Computed values

Calculations on GaSnBi (I4mm) with SCAN yield a density of states within about 0.2 eV of the Fermi energy of 0.483 states/eV per atom and an average vF of 11.33 10⁵ m/s. With MACE-MPA-0 (machine-learned potential), we obtain for W₆SnPb (Pm-3) a minimum optical phonon frequency ω_min at the Γ point (imaginary modes negative) of 46.54 cm-1. With r2SCAN, we obtain for rhombohedral BiAlO3 (R3c) (+1% biaxial strain in the (10-10) plane) a cell volume per atom of 11.2 Å^3/atom. With HSE06, we obtain for SrMg₂NiF₈ (P2/m) (UUD spin structure) a calculated band-gap energy of 6.43 eV.